| crystal | space group | method | remark | result |
|---|---|---|---|---|
| AlInCO | #156 | PBEsol | - | minimum optical phonon frequency ω_min at the Γ point (imaginary modes negative) 123.2 cm^-1 |
| PdSeS | #14 | PBEsol | - | minimum optical phonon frequency ω_min at the Γ point (imaginary modes negative) 17.33 cm^-1 |
| PtPdTe4 | #14 | PET-MAD-S 1.6 (machine-learned potential) | - | minimum optical phonon frequency ω_min at the Γ point (imaginary modes negative) 41.58 cm^-1 |
| Ta3GeSi5 | C2 | PET-MAD-S 1.6 (machine-learned potential) | - | minimum optical phonon frequency ω_min at the Γ point (imaginary modes negative) 119.0 cm^-1 |
| Ge3C | P3m1 | PET-OMAD-S (machine-learned potential) | - | minimum optical phonon frequency ω_min at the Γ point (imaginary modes negative) 43.62 cm^-1 |
| ordered TiSi0.5Sn0.5 | #31 | PET-MAD-S 1.6 (machine-learned potential) | - | minimum optical phonon frequency ω_min at the Γ point (imaginary modes negative) 77.86 cm^-1 |
| MgZn2S2Se | #156 | PBE | - | minimum optical phonon frequency ω_min at the Γ point (imaginary modes negative) 54.02 cm^-1; average ε∞ 5.573 |
| TiSiO4 (titanium orthosilicate) | #65 | PBEsol | doubtful | minimum optical phonon frequency ω_min at the Γ point (imaginary modes negative) 91.66 cm^-1; average ε∞ 5.740; directionally averaged long-wavelength refractive index 2.396 |
| Sc5GaN6 | #12 | PET-MAD-S 1.6+D3(BJ) (machine-learned potential) | - | minimum optical phonon frequency ω_min at the Γ point (imaginary modes negative) 107.8 cm^-1 |
| Pd2Ni3 | #12 | MEAM (force field) | - | minimum optical phonon frequency ω_min at the Γ point (imaginary modes negative) 123.1 cm^-1 |
| Y2Sc2InN5 | #12 | PBEsol | - | minimum optical phonon frequency ω_min at the Γ point (imaginary modes negative) 96.41 cm^-1 |
| Sb2BiBrI2 | #4 | PET-MAD-S 1.6+D3(BJ) (machine-learned potential) | doubtful: it relaxed to a cell whose proportions differ from the given one's by over 8% | minimum optical phonon frequency ω_min at the Γ point (imaginary modes negative) 18.22 cm^-1 |
| SrCu2N2 | P2/m | MACE-MPA-0 (machine-learned potential) | - | minimum optical phonon frequency ω_min at the Γ point (imaginary modes negative) 72.21 cm^-1 |
| InGa4As4Sb | #160 | PET-OMat-S+D3(BJ) (machine-learned potential) | - | minimum optical phonon frequency ω_min at the Γ point (imaginary modes negative) 32.30 cm^-1 |
| W3GeSi5 | #42 | PET-OMAD-S (machine-learned potential) | - | minimum optical phonon frequency ω_min at the Γ point (imaginary modes negative) 133.3 cm^-1 |
| TiCrAlC | #164 | MACE-MPA-0 (machine-learned potential) | - | minimum optical phonon frequency ω_min at the Γ point (imaginary modes negative) 97.22 cm^-1 |